Simulation summary

At the r2SCAN with HSE06 band edges level, a Cl-on-C substitution in beta-silicon carbide (remark: an unsure finite-size correction) shows an E(3+/2+) - E_VBM of 1.45 eV and an E_CBM - E(3+/2+) of 0.78 eV.
At the r2SCAN level, an interstitial H atom paired with a C-on-O substitution in m-hafnium oxide (charge +1, at a 3-fold site of O, C1 symmetry, local vibrational mode: the 2nd highest of 3, a bend or wag of H across its bond to C) shows a fraction of the mode's kinetic energy localized on the defect's H atom of 0.90, a fraction of the mode's kinetic energy localized on the defect's C atom of 0.05 and a fractional contribution to the kinetic energy of the mode from one oxygen atom located 1.53 Å from the defect carbon of 0.05.
At the r2SCAN + defect scattering theory level, an interstitial Cl atom in Cu₃Al [Pmmn] (with the a axis shorter than b) (remark: not checked against measurements; a host atom left its site as it relaxed) shows a direction-averaged residual resistivity per atomic percent in the dilute limit of 15.2 μΩ cm per at.%, a Δρ_0,a/c in the dilute limit of 11.0 μΩ cm per at.%, a dilute-limit defect resistivity per at.% for current along b of 18.0 μΩ cm per at.% and a dilute-limit defect resistivity per at.% for current along c of 16.5 μΩ cm per at.%.
According to HSE06, a Mg-on-Al substitution in sapphire (alumina) (charge +1, spin 1, about C1 symmetry, nucleus: O with 4 Al at 1.87 to 2.02 Å, 2.48 Å from the atom with the most spin) has a N_p↑ − N_p↓ in the atom's PAW sphere of 0.128 electrons.
According to r2SCAN+rVV10, β-Si₃N₄(0001) with 6.0 NH₂ and 6.0 NH per nm², after adsorbing 4.0 HF per nm² (1.50 nm² cell) has an avg. Bader partial charge prior to modification, surface N binding 1 added H of -1.57 e and a q_N from Bader analysis, averaged over surface N with 1 bonded added H, after modification of -1.41 e.
According to ωB97X-D3(BJ), the transition state of the gas-phase oxidative addition IrCp(CO) + SiH2Cl2 → IrH(SiHCl2)Cp(CO) (triplet path) has a Si···H separation in the bond undergoing cleavage of 1.54 Å, a MBO(Si–H) for the breaking bond of 0.76, a forming Ir–Si bond length of 2.70 Å, a Mayer bond order of the forming Ir-Si bond of 0.37, a forming Ir–H bond length of 1.92 Å and a Mayer bond order of the forming Ir-H bond of 0.19.
According to ωB97M-V//ωB97X-D3(BJ), gas-phase negative ion formation via e⁻ + BiCl₃ → BiCl₂⁻ + Cl (remark: not checked against measurements) has a 0 K thermochemical threshold energy of 0.66 eV.
At the RPA+rSE@PBEsol//r2SCAN+rVV10 level, HF adsorbed on hydroxylated bixbyite Y2O3(111), with 3.1 bridging OH per nm² (coverage 0.52 per nm², intact) (remark: not checked against measurements; at best metastable, as a reacted form is lower in r2SCAN+rVV10; a bond of the surface opens) shows a binding energy to the surface (negative if bound) of -0.49 eV.